MACE-MPA-0 (machine-learned potential) gives rhombohedral germanium(II) telluride (under 6 GPa) (remark: doubtful; without LO-TO splitting) a highest zone-center phonon of 78 cm⁻¹. Measurements on GeTe (rhombohedral, R3m) at ambient pressure find a highest zone-centre phonon of 122 cm⁻¹ (A1 mode, Raman).
revPBE+D3(BJ) predicts that In2SbAs (space group P-4m2) (remark: without LO-TO splitting) has a highest zone-center phonon of 204 cm⁻¹.
Stillinger-Weber (force field) predicts that Cd4SSe2Te (space group P3m1, no. 156) (remark: without LO-TO splitting) has a highest zone-center phonon of 352 cm⁻¹.
PET-OMat-S (machine-learned potential) predicts that Pb2NCl (space group P-4m2) (remark: without LO-TO splitting) has a highest zone-center phonon of 378 cm⁻¹.